Calculated properties

Formula, System, Method, Result
clean ruthenium (0001) surface, "bis(2,4-dimethylpentadienyl)ruthenium adsorbed on a full inhibitor layer of acetic acid (bound by AcOH → C2H3O2* + ½ H2; 7.6 per nm²), less one molecule per cell,, 1.57 nm² supercell", r2SCAN+rVV10, "shortest carbon–hydrogen distance, from the molecule to an inhibitor 2.63 angstrom; h(Ru) of the precursor above the uppermost heavy atom of the unperturbed layer 3.6 angstrom; Bader charge of the adsorbate 0.01 e"
clean TiN (100) facet, "tricarbonyl(trimethylenemethane)ruthenium adsorbed on a full inhibitor layer of butanal (bound by butanal → C4H7O* + ½ H2; 5.6 per nm²), less one molecule per cell,, 1.78 nm² supercell", r2SCAN+rVV10, "shortest carbon–hydrogen distance, from the molecule to an inhibitor 2.63 angstrom; h(Ru) of the precursor above the uppermost heavy atom of the unperturbed layer 0.6 angstrom; Bader charge of the adsorbate -0.02 e"
clean copper (111) surface, "bis(cyclopentadienyl)ruthenium adsorbed on a full inhibitor layer of pyridine (bound by pyridine → C5H4N* + ½ H2; 4.7 per nm²), less one molecule per cell,, 1.48 nm² supercell", r2SCAN+rVV10, "shortest carbon–hydrogen distance, from the molecule to an inhibitor 2.44 angstrom; h(Ru) of the precursor above the uppermost heavy atom of the unperturbed layer 1.3 angstrom; Bader charge of the adsorbate -0.02 e"
bare Mo(110), "bis(ethylbenzene)molybdenum adsorbed on a full inhibitor layer of butanethiol (bound by BuSH → C4H9S* + ½ H2; 5.9 per nm²), less one molecule per cell,, 1.54 nm² cell", r2SCAN+rVV10, "shortest carbon–hydrogen distance, from the molecule to an inhibitor 2.58 angstrom; h(Mo) of the precursor above the uppermost heavy atom of the unperturbed layer 3.3 angstrom; Bader charge of the adsorbate 0.01 e"